DFT results

- atomic N adsorbed on fluorinated hexagonal La2O3(0001), with 15.0 F per nm², 0.83 adsorbates per nm²: r²SCAN+rVV10 (remark: one of several forms of this termination; the surface is metastable, as it has a lower form; a bond of the surface opens) shortest bond from adsorbate N to surface La 2.50 Å, shortest bond from adsorbate N to surface O 1.33 Å